Calculated properties

| Formula | System | Theory | Remark | Result |
|---|---|---|---|---|
| InP | As incorporated on the In sublattice (As_In), charge 0, atom: P with 1 As at 2.51 Å and 3 In at 2.57 Å, 2.5 Å from the defect | r²SCAN ΔSCF | such values missed their lab check, which had only other elements; one k-point can split like atoms by about 0.3 eV | P 2p core-level binding energy shift from the defect-free crystal 0.03 eV; P 2p initial-state CLS vs. defect-free bulk 0.28 eV; final-state contribution to the P 2p core-level shift relative to the perfect crystal -0.25 eV |
| 4H-SiC | F–P complex (F_C–P_C), 4H polytype, charge +2, on the C site with 4 Si at 1.89 Å, atom: P with 4 Si at 2.16 to 2.22 Å, part of the defect | HSE06 ΔSCF on r²SCAN geometries | such values missed their lab check, which had only other elements | ΔE_B(P 2p) relative to P_Si (q = +1) -2.61 eV |